1. VNiGa (I4mm), neutral V-on-Ni antisite, 27-atom cell: BEEF-vdW N(E) within ~0.4 eV of E_F 0.833 states/eV per atom, spin polarisation in the vicinity of the Fermi level -3.32 %, total spin moment per cell 1.603 Bohr magnetons, largest local magnetic moment (spin contribution) 0.844 Bohr magnetons
2. MoN (#194), Pt on the Mo site (site 2 of 2), 1 in every 16 substituted: r2SCAN+SOC (remark: doubtful: it includes the strain energy of another functional's geometry) substitution energy E_sub 4.50 eV